Simulation summary

* In1 Mg2 Rh1 (Cmcm): LDA N(E) within ~0.2 eV of E<sub>F</sub> 0.438 states/eV per atom
* Lu1 O4 W1 (Cmmm): HSE06 N(E) within ~0.2 eV of E<sub>F</sub> 0.345 states/eV per atom
* NbMoB2 (Amm2), on the lattice of CrMoB2: LDA N(E) within ~0.2 eV of E<sub>F</sub> 0.339 states/eV per atom, ⟨v<sub>F</sub>⟩ 6.224 10⁵ m/s
* Co1 Si2 Ta5 (P-4m2): HSE06 N(E) within ~0.2 eV of E<sub>F</sub> 0.486 states/eV per atom, Voigt–Reuss–Hill shear modulus 75.38 GPa, VRH-averaged elastic modulus E 202.3 GPa, elastic constant C<sub>11</sub> 384.6 GPa, elastic constant C<sub>12</sub> 123.4 GPa, elastic constant C<sub>13</sub> 111.3 GPa